Calculated properties

Compound; Space group; Theory; Remark; Formation energy from the elements [eV atom⁻¹]; experimental value
Ag2Cu2TiSe4; I-42m; DFT-HSE06; -; -0.6; -
NbMoB2; Pmc21, no. 26; DFT-PBEsol; -; -0.7; -
Ti4AgAl3; Pmmm; PET-OMAD-S (machine-learned potential); -; -0.3; -
Ti2Ir; I4/mmm, no. 139; r2SCAN+rVV10; -; -0.8; -
trigonal trimagnesium diarsenide; -; DFT-HSE06; -; -0.7; Mg3As2 (phase not stated): formation enthalpy -0.7701 eV/atom (298 K)
Rb3NaI4; Cmmm; SCAN; doubtful: it includes the strain energy of another functional's geometry; -1.7; -
V6WO12; R-3, no. 148; DFT (LDA); doubtful: it includes the strain energy of another functional's geometry; -2.7; -
Ga5N2As3; Imm2, no. 44; DFT-PBEsol; -; -0.2; -
V3In; Pm-3n, no. 223; DFT-HSE06; -; 0.1; -
Ca8LiPd3; P422, no. 89; r2SCAN+D3(BJ)-ATM; -; -0.4; -
SrGa2S4 (strontium gallium sulfide); I422, no. 97; DFT-HSE06; -; -1.3; -
ZnCd2SSe2; P3m1, no. 156; LAK; doubtful: it includes the strain energy of another functional's geometry; -0.6; -
Ba10CaLa; I4/mmm, no. 139; DFT-PBEsol; -; 0.1; -
NaLi2As; R3m, no. 160; RPA@r2SCAN; -; -0.7; -
orthorhombic MgSiN2; Pna21; DFT (LDA); doubtful: it includes the strain energy of another functional's geometry; -1.5; -
Cs4GaBr5; I4, no. 79; DFT-r2SCAN; -; -1.8; -
TaNb2Ru6Pt3; C2/m; DFT-PBEsol; -; -0.4; -
CaZn2Al2Se6; P1, no. 1; MS1; doubtful: it includes the strain energy of another functional's geometry; -1.0; -
Ta3NbRu2; Amm2; RPA@r2SCAN; -; -0.3; -
Rb2Zn2OSe2; C2/m, no. 12; DFT-r2SCAN; -; -1.3; -
Mg2Pd2Ga; Immm, no. 71; optB88-vdW; doubtful: it includes the strain energy of another functional's geometry; -0.6; -
CsSbBr6; R-3, no. 148; PET-OMat-S (machine-learned potential); -; -0.9; -
Sc2GeS; R-3m, no. 166; DFT (LDA); -; -1.5; -
GePb2SiC3Sn; P1, no. 1; PET-OMat-S (machine-learned potential); -; 0.8; -
Cu2Ga2SSe3; C2, no. 5; optPBE-vdW; -; -0.5; -
AlBAsSb; R3m, no. 160; DFT-HSE06; doubtful: it includes the strain energy of another functional's geometry; 0.3; -
CsNaS; P-6m2, no. 187; DFT-PBEsol; -; -1.0; -
AlPTeSe3; P1, no. 1; DFT-r2SCAN; -; -0.4; -
YLuZnIn; I4/mmm, no. 139; r2SCAN+rVV10+SOC; -; -0.5; -
K3TaS4; I-43m, no. 217; PET-OMat-S (machine-learned potential); -; -1.3; -
Sc2TiSiC; P4/mmm, no. 123; rVV10; doubtful: it includes the strain energy of another functional's geometry; -0.6; -
K2PbZrTe4; P2/m, no. 10; rev-vdW-DF2; doubtful: it includes the strain energy of another functional's geometry; -0.9; -